Simulation summary

When Pd substituting for Pt (4-fold site) in Ca2Pt3AlSi4 (C222) (1 in 9) is calculated with r2SCAN meta-GGA, the near-Fermi-level density of states (DOS, window half-width ≈ 0.4 eV) is 0.329 states/eV per atom.
When C substituting for B in CaBSi (P-6m2) (12.5% C) is calculated with rev-vdW-DF2, the near-Fermi-level density of states (DOS, window half-width ≈ 0.4 eV) is 0.332 states/eV per atom.